We ran r2SCAN+U on Mn7Si2O18 (P42/mnm, no. 136) and found that its E_f is -2.08 eV atom⁻¹.
We ran r²SCAN on the barium iron palladium arsenide Ba2Fe3PdAs4 (P42/mcm, no. 132) and found that its E_f is -0.72 eV atom⁻¹.